crystal, space group, case, functional, surface formation energy [J m-2]
Ru1 Si1, "Immm, orthorhombic", "(001) surface plane, Ru-terminated, with 2 Si beneath", r2SCAN, 2.75